| compound | functional | result |
|---|---|---|
| O2 on Rh(1 ML)/Pt(111) with 1/4 ML O* | the mean of r²SCAN and BEEF-vdW | O2 dissociation barrier 0.00 eV; dissociative adsorption energy of O2 -3.65 eV; Φ before O2 adsorption 5.70 eV |
| O2 on Re(0001) subjected to -3% strain in the presence of 3/4 ML of O adatoms | PET-MAD (a learned potential) | O2 dissociation barrier 0.00 eV; dissociative adsorption energy of O2 -7.27 eV |